Simulation summary

## amorphous phase of InGaZnO4 (3 K/ps quench), O atom (bonded to 2 In and 1 Zn at 2.06 to 2.11 Å), pristine, quenched model 1
HSE06 on r²SCAN geometries results
remark: such values missed their lab check; a learned potential made the glass
¹⁷O NMR quadrupolar coupling parameter C_Q: 6.07 MHz